First-principles data

VMoC (P3m1), neutral Mo vacancy, 27-atom cell by rMS-RPBEl -> DOS within ~0.4 eV of E_F 0.523 states/eV per atom